Calculated properties

crystal & space group & case & method & result \\
\hline
KGaSb$_{3}$As & No. 62 & - & r2SCAN+rVV10 & magnetic moment 0.00 μB/atom \\
Al$_{2}$CS & No. 164 & (0001)-oriented surface & r²SCAN & ionization energy 5.84 eV \\
ScGeSb & P4/nmm & spin-orbit: if heavy & Ziman's formula (on r2SCAN's electron-phonon coupling, with PBEsol's spin-orbit correction) & temperature coefficient of the phonon-limited resistivity at room temperature (r2SCAN, with any spin-orbit correction) 0.353 % per K \\
Se$_{2}$S & No. 14 & - & r²SCAN & E$_{form}$ 0.04 eV/atom \\
double perovskite Sr$_{2}$CdTeO$_{6}$ & - & - & the try's gap plus its shift to 300 K, by r2SCAN's harmonic phonons, and in part a learned potential's expansion of a structure that it relaxed and DFT didn't & renormalised energy gap at room temperature based on r2SCAN phonons 1.92 eV \\
Bi$_{6}$SeO$_{12}$ & No. 148 & - & r²SCAN & average volume per atom 15.1 A^3/atom \\
BiSbTe2Se2 & Cm & - & r2SCAN+rVV10 & compression modulus 26 GPa \\
HgP$_{4}$ & No. 166 & - & HSE06+D3 & magnetic moment 0.00 μB/atom \\
Co$_{5}$Pt & No. 65 & - & r²SCAN & compression modulus 209 GPa \\
Zr$_{2}$Zn & No. 139 & spin-orbit: if heavy & r2SCAN with the coupling to phonons & Sommerfeld coefficient γ (r2SCAN, SOC-corrected where applicable) 10.98 mJ/(mol K²) \\
W$_{6}$O$_{15}$N & No. 6 & - & r²SCAN & magnetic moment 0.03 μB/atom \\
WMoTe4 & P-6m2 & - & HSE & magnetic moment 0.00 μB/atom \\